| Compound | Case | Functional | Remark | ¹¹⁵In nuclear quadrupole coupling constant (C_Q) [MHz] |
|---|---|---|---|---|
| a-InGaZnO4 (low density, 4.75 g/cc) | In atom (bonded to 5 O; 3.41 Å from the defect) at interstitial H (charge -1; as H on metal; nearest metals Ga at 1.6 Å, In at 2.6 Å, Zn at 2.7 Å, In at 3.4 Å and Ga at 3.6 Å) | HSE06 on r2SCAN geometries | such values missed their lab check, which had only other elements; a learned potential made the glass; usually not the lowest form at this charge | 295 |